Calculated properties

## stillwellite-type SrBPO5, neutral He interstitial, 24-atom cell, from the pure elements
r2SCAN results
energy of formation: 0.91 eV